Simulation summary

With r2SCAN, we obtain for CsAgTiO3 (space group C2/c, no. 15) a formation energy of -2.17 eV/atom.

With r2SCAN+U, we obtain for CsFeAsF6 (space group C2, no. 5) a formation energy of -2.47 eV/atom.

Calculations on K2RuOs3O12 (space group C2) with r2SCAN yield a formation energy of -1.30 eV/atom.

Calculations on Na2Tl2P2Se6 (space group C2/m, no. 12) with r2SCAN+rVV10 yield a formation energy of -0.55 eV/atom.

Calculations on ordered W0.75Mo0.25B (space group Imm2, no. 44) with r2SCAN yield a formation energy of -0.42 eV/atom.

Calculations on CrRh2 (space group P63/mmc, no. 194) with r2SCAN yield a formation energy of -0.09 eV/atom.

Calculations on Tl4WO5 (space group I4/m, no. 87) with r2SCAN yield a formation energy of -1.43 eV/atom.

With r2SCAN, we obtain for Mn2ZnN (space group C2/m, no. 12) a formation energy of -0.38 eV/atom.